Simulation summary

Task: estimate the DFT (PBEsol) result for Ir₂NiGa (space group P4/mmm).
Answer: length of lattice vector a 4.182 Å, c 2.956 Å, calculated density 16.47 g cm⁻³ and avg. NN distance rNN 2.561 Å

Q: What does DFT (r2SCAN) give for Zn₂WMoN₄ (space group P6̄m2)?
A: The length of lattice vector a is 2.909 Å, the c is 10.76 Å, the calculated density is 9.827 g cm⁻³ and the avg. NN distance rNN is 2.136 Å.

Task: estimate the DFT (r2SCAN) result for Li₂HgBr₄ (space group I4̄2m) (at 0.5 GPa).
Answer: length of lattice vector a 5.843 Å, c 11.57 Å, calculated density 4.489 g cm⁻³, avg. NN distance rNN 2.531 Å, min. Li–1NN distance 2.511 Å and longest center-to-vertex distance in the Li coordination polyhedron 2.511 Å

Task: estimate the DFT (r2SCAN) result for Ni₂AuGa (space group P4/mmm) (+2.4% biaxial strain in the (001) plane).
Answer: length of lattice vector a 3.895 Å, c 3.458 Å, calculated density 12.16 g cm⁻³, avg. NN distance rNN 2.604 Å, min. Ga–1NN distance 2.604 Å and longest center-to-vertex distance in the Ga coordination polyhedron 2.754 Å

Task: estimate the DFT (r2SCAN) result for hafnium(IV) silicate (HfSiO₄) (space group I4₁/amd).
Answer: length of lattice vector a 6.582 Å, c 5.972 Å, calculated density 6.947 g cm⁻³, avg. NN distance rNN 1.705 Å, min. O–1NN distance 1.623 Å and longest center-to-vertex distance in the O coordination polyhedron 1.623 Å
Measurements on HfSiO4 (I41/amd) find a = 6.573 Å (zircon type (hafnon), synthetic) and a density of 7 g/cm³ (hafnon, zircon type).

Q: What does DFT (r2SCAN) give for Ga₃AlNP₃ (space group Pmm2)?
A: The length of lattice vector a is 3.704 Å, the unit-cell parameter b is 3.707 Å, the c is 10.37 Å, the calculated density is 4.002 g cm⁻³ and the avg. NN distance rNN is 2.236 Å.

Q: What does DFT (r2SCAN) give for tricalcium dinitride (Ca₃N₂) (space group C2/m)?
A: The length of lattice vector a is 14.87 Å, the unit-cell parameter b is 3.777 Å, the c is 9.300 Å, the calculated density is 2.876 g cm⁻³, the avg. NN distance rNN is 2.380 Å and the conventional unit cell angle β is 100.5 deg.
As measured, Ca3N2 (Ia-3) has a density of 2.63 g/cm³ (given as specific gravity).

Q: What does DFT (r2SCAN) give for Ga₃P₂As (space group P6₃mc)?
A: The length of lattice vector a is 3.892 Å, the c is 19.27 Å, the calculated density is 4.548 g cm⁻³ and the avg. NN distance rNN is 2.379 Å.